Calculated properties

Calculations on Nb2O5 [C2/m] (+1.6% uniaxial strain along [100], other dimensions held) with GGA-PBEsol yield a calculated band gap of 2.58 eV. When unstrained Nb2O5 (phase not stated) is measured, the band gap is 3.4 eV (approximate).